| formula | symmetry | system | method | remark | result |
|---|---|---|---|---|---|
| (100) AgAu₂ surface | Pnma | 8.7 Å thin film | r²SCAN+SOC | doubtful | density of states within about 0.2 eV of the Fermi level 0.283 states/eV per atom |
| Ni5Ga4Al | P4/mmm | (110) surface, 6.1 Å film | r2SCAN | - | density of states within about 0.2 eV of the Fermi level 0.577 states/eV per atom |
| Ta2N | P-31m | (10-11) surface, 13.4 Å film | HSE06 | - | density of states within about 0.2 eV of the Fermi level 0.359 states/eV per atom |
| Co2PtNi8 | C2/m | (001) surface, 16.1 Å film | r2SCAN | - | density of states within about 0.2 eV of the Fermi level 0.999 states/eV per atom; spin polarisation near the Fermi level -69.66 %; largest spin moment on one atom 2.135 μB |
| (100) NiZr₃ surface | Cmcm | 8.0 Å thin film | HSEsol | - | density of states within about 0.2 eV of the Fermi level 0.687 states/eV per atom |
| GaPd₂Y | - | (100) surface slab, thickness ~7 Å, In replacing the outermost Ga atoms | PBEsol | - | density of states within about 0.2 eV of the Fermi level 0.612 states/eV per atom |
| RuCu | - | (11-20) film, about 8 Å thick, with Mn for the outermost Ru | BEEF-vdW | - | density of states within about 0.2 eV of the Fermi level 0.947 states/eV per atom; spin polarisation near the Fermi level 24.52 %; largest spin moment on one atom 3.823 μB |
| Au₂NbZn₃ | P4/mmm | - | SOGGA | - | density of states within about 0.2 eV of the Fermi level 0.412 states/eV per atom |
| (010) NiPtZn₃ surface | C2/c | 13.6 Å thin film | PBEsol | - | density of states within about 0.2 eV of the Fermi level 0.314 states/eV per atom |
| (100) PtRh₈ surface | I4/mmm | 8.1 Å thin film | r²SCAN+SOC | - | density of states within about 0.2 eV of the Fermi level 1.606 states/eV per atom |
| CoCu₄ | - | (0001) surface slab, approximately 10 Å thick, {111} in cubic notation | HSE06 | - | density of states within about 0.2 eV of the Fermi level 0.281 states/eV per atom; spin polarisation near the Fermi level -15.90 %; largest spin moment on one atom 2.040 μB |
| (010) LuO₄W surface | P2/c | 5.5 Å thin film | r2SCAN | - | density of states within about 0.2 eV of the Fermi level 0.817 states/eV per atom |
| BaCuGeSr | R3m | - | LDA | - | density of states within about 0.2 eV of the Fermi level 0.836 states/eV per atom; mean Fermi velocity 2.488 10⁵ m/s |
| (001) CaCu₄P₂ surface | P4₂/mnm | 7.5 Å thin film | PBEsol | - | density of states within about 0.2 eV of the Fermi level 0.399 states/eV per atom |
| (11-20) Ga₂PdPtZr₂ surface | P-6m2 | 11.2 Å thin film | r²SCAN+SOC | - | density of states within about 0.2 eV of the Fermi level 0.681 states/eV per atom |
| Ni3B | Cmcm | (100) surface, 4.1 Å film | HSEsol | - | density of states within about 0.2 eV of the Fermi level 0.404 states/eV per atom |
| CaLa2Ni4Ga2 | C2/m | - | PBEsol | - | density of states within about 0.2 eV of the Fermi level 0.635 states/eV per atom; shear modulus (Hill average) 26.41 GPa; Young's modulus (Hill average) 71.81 GPa; Poisson's ratio (Hill average) 0.359; longitudinal speed of sound in a polycrystal 4.197 km/s; transverse speed of sound in a polycrystal 1.966 km/s |
| (10-10) AlPt₅ surface | P-62m | 12.4 Å thin film | r²SCAN+SOC | - | density of states within about 0.2 eV of the Fermi level 0.902 states/eV per atom |
| cobalt monogermanide (CoGe) | Pnma | (001) facet, 6.0 Å thin film | HSE06 | - | density of states within about 0.2 eV of the Fermi level 0.315 states/eV per atom |
| PtSe₃TeV | Pm | atomically thin sheet, 1-layer slab | optB86b-vdW | - | density of states within about 0.2 eV of the Fermi level 0.380 states/eV per atom; spin polarisation near the Fermi level 69.79 %; largest spin moment on one atom 1.082 μB |
| TiRhCu | I4mm | (110) surface, 11.1 Å film | BLYP | - | density of states within about 0.2 eV of the Fermi level 0.770 states/eV per atom |
| titanium aluminide (TiAl) | Pmma | (010) facet, 5.8 Å thin film | mBEEF | - | density of states within about 0.2 eV of the Fermi level 1.330 states/eV per atom |
| Ca₄Rh₂Zn₃ | C2/m | - | SG4 | - | density of states within about 0.2 eV of the Fermi level 0.528 states/eV per atom |
| Mo₄NbW₅ | P4/mmm | - | HISS | doubtful | density of states within about 0.2 eV of the Fermi level 0.326 states/eV per atom |
| (0001) AgCo₂Sn₄ surface | R-3m | 9.0 Å thin film | LDA | doubtful | density of states within about 0.2 eV of the Fermi level 0.673 states/eV per atom |
| NiAgCu4Al2 | R3m | (11-20) surface, 4.1 Å film | r2SCAN | doubtful | density of states within about 0.2 eV of the Fermi level 0.354 states/eV per atom |
| In₂S₃Sb₂Te₃ | Pm | atomically thin sheet, 1-layer slab | rev-vdW-DF2 | - | density of states within about 0.2 eV of the Fermi level 0.301 states/eV per atom |
| NiAgZn4 | - | (100) film, about 13 Å thick ({001} on the underlying tetragonal axes), with Cd for the outermost Zn | r2SCAN | - | density of states within about 0.2 eV of the Fermi level 0.368 states/eV per atom |
| (11-20) AsB₂Nb₄Sn surface | P-6m2 | 5.0 Å thin film | r2SCAN | - | density of states within about 0.2 eV of the Fermi level 0.487 states/eV per atom |
| (001) In₂Mg₅Sn₂ surface | C2/m | 6.2 Å thin film | r²SCAN+SOC | doubtful | density of states within about 0.2 eV of the Fermi level 0.408 states/eV per atom |
| (100) CuSrZn₃ surface | Cmcm | 12.0 Å thin film | r2SCAN | - | density of states within about 0.2 eV of the Fermi level 0.596 states/eV per atom |
| (110) Ag₅Al₂ surface | I4/mmm | 8.7 Å thin film | HSE06 | - | density of states within about 0.2 eV of the Fermi level 0.235 states/eV per atom |